DFT results

Within PBEsol, a (11-20)-cut slab of Zn6Ir2Mg (approximately 7 Å in thickness, {10-10}-oriented in the parent hexagonal frame, silver in place of the outermost zinc) is found to have an electronic density of states near the Fermi level (within about 0.2 eV) of 0.407 states/eV per atom.

Within PBEsol, a (001) slab of cubic Al12V in #204 (slab thickness = 7.5 Å) (remark: doubtful) is found to have an electronic density of states near the Fermi level (within about 0.2 eV) of 0.486 states/eV per atom.

Within r2SCAN+SOC, a (110) slab of tetragonal MoZr2Mg in #123 (slab thickness = 4.8 Å) is found to have an electronic density of states near the Fermi level (within about 0.2 eV) of 0.972 states/eV per atom.

A (10-11) slab of hexagonal AlB2 in #191 (slab thickness = 14.2 Å) was studied in LDA, where its electronic density of states near the Fermi level (within about 0.2 eV) equals 0.088 states/eV per atom.

A (100) slab of tetragonal CoCeSb2 in #129 (slab thickness = 6.5 Å) was studied in r2SCAN (remark: doubtful), where its electronic density of states near the Fermi level (within about 0.2 eV) equals 0.810 states/eV per atom, its spin polarization near the Fermi level equals 12.44 % and its highest spin moment of any atom equals 1.319 μ_B.

A (100) slab of tetragonal CoCr8 in #139 (slab thickness = 8.4 Å) was studied in PBEsol (remark: doubtful), where its electronic density of states near the Fermi level (within about 0.2 eV) equals 1.126 states/eV per atom, its spin polarization near the Fermi level equals -2.53 % and its highest spin moment of any atom equals 2.313 μ_B.

A (001) slab of monoclinic Ag8Pd3 in #12 (slab thickness = 9.8 Å) was studied in LDA, where its electronic density of states near the Fermi level (within about 0.2 eV) equals 0.309 states/eV per atom.

Within r2SCAN, a (0001) slab of rhombohedral Fe2Ru2V3 in #166 (slab thickness = 11.8 Å) (remark: doubtful) is found to have an electronic density of states near the Fermi level (within about 0.2 eV) of 0.632 states/eV per atom, a spin polarization near the Fermi level of -4.46 % and a highest spin moment of any atom of 2.870 μ_B.

Within PBEsol, the (100) surface of Fe8Al2Si in C2/m (10.0 Å film) is found to have an electronic density of states near the Fermi level (within about 0.2 eV) of 1.000 states/eV per atom, a spin polarization near the Fermi level of -25.75 % and a highest spin moment of any atom of 2.555 μ_B.

Within PBEsol, a (0001) slab of rhombohedral Fe6MgGe4 in #166 (slab thickness = 13.0 Å) is found to have an electronic density of states near the Fermi level (within about 0.2 eV) of 0.830 states/eV per atom, a spin polarization near the Fermi level of -49.10 % and a highest spin moment of any atom of 1.934 μ_B.

Within LDA, the (001) surface of YZr2N3 in I4/mmm (13.9 Å film) is found to have an electronic density of states near the Fermi level (within about 0.2 eV) of 0.268 states/eV per atom.

Within PBEsol, a (010) slab of orthorhombic Sn2AgSe3 in #71 (slab thickness = 8.6 Å) is found to have an electronic density of states near the Fermi level (within about 0.2 eV) of 0.407 states/eV per atom.

Within r2SCAN+D3(BJ), a (11-20) slab of hexagonal Sc4MgC2S in #187 (slab thickness = 5.0 Å) is found to have an electronic density of states near the Fermi level (within about 0.2 eV) of 0.587 states/eV per atom.

A (110) slab of tetragonal Zn3RuHf4 in #123 (slab thickness = 9.2 Å) was studied in r2SCAN, where its electronic density of states near the Fermi level (within about 0.2 eV) equals 0.711 states/eV per atom.

Within LDA, tetragonal Ni2ZrSi2 in #139 is found to have an electronic density of states near the Fermi level (within about 0.2 eV) of 0.575 states/eV per atom.

The (100) surface of TaGa2Al in I4/mmm (11.4 Å film) was studied in PBEsol, where its electronic density of states near the Fermi level (within about 0.2 eV) equals 0.384 states/eV per atom.